Relaxed structures from a DFT study of the gas-phase protolysis Rh(EtCp)(chd) + CH3OH → Rh(CH3O)(chd) + EtCpH; EtCpH: 1-ethylcyclopentadiene, chd: 1,3-cyclohexadiene

They can include metastable forms and fragments. Learned potentials proposed many of the starting structures.

A free molecule (7 C, 11 H, 1 O and 1 Rh atoms, singlet), relaxed in ωB97X-D3(BJ):
20
pbc="F F F"
Rh 0.994 0.328 -0.743
C 1.364 -2.634 -1.076
H 2.08 -3.327 -1.558
H 0.356 -2.863 -1.471
H 1.359 -2.855 0.008
O 1.729 -1.307 -1.333
C -0.209 2.047 -0.656
H -0.123 2.842 -1.401
C 0.636 1.998 0.476
H 1.405 2.755 0.651
C 0.558 0.76 1.211
H 1.35 0.585 1.949
C -0.794 0.148 1.542
H -0.637 -0.894 1.861
H -1.237 0.677 2.404
C -1.714 0.2 0.307
H -2.646 0.756 0.515
H -2.016 -0.815 0.008
C -0.985 0.85 -0.858
H -1.471 0.749 -1.835

The products' complex (14 C, 21 H, 1 O and 1 Rh atoms, singlet), relaxed in ωB97X-D3(BJ):
37
pbc="F F F"
Rh 0.547 0.677 -0.921
C -0.593 -1.536 4.167
H 0.389 -1.445 4.659
H -1.269 -2.061 4.859
H -0.988 -0.519 4.016
C -0.477 -2.284 2.842
H -0.125 -3.316 3.021
H -1.478 -2.398 2.388
C 0.432 -1.637 1.836
C 1.139 -0.492 1.955
H 1.178 0.15 2.837
C 1.854 -0.209 0.693
H 2.692 0.484 0.601
C 1.535 -1.202 -0.225
H 2.121 -1.413 -1.12
C 0.671 -2.23 0.467
H 1.24 -3.174 0.562
C -0.986 1.333 0.351
H -0.809 1.368 1.428
C -0.592 2.421 -0.503
H -0.072 3.29 -0.09
C -0.674 2.188 -1.887
H -0.192 2.917 -2.545
C -1.782 1.361 -2.515
H -1.399 0.932 -3.455
H -2.614 2.028 -2.804
C -2.274 0.244 -1.572
H -2.243 -0.731 -2.084
H -3.327 0.407 -1.282
C -1.418 0.166 -0.32
H -1.564 -0.721 0.303
C 2.26 1.599 -3.142
H 1.47 1.454 -3.908
H 2.234 2.667 -2.841
H 3.232 1.431 -3.648
O 2.141 0.732 -2.054
H -0.259 -2.483 -0.068
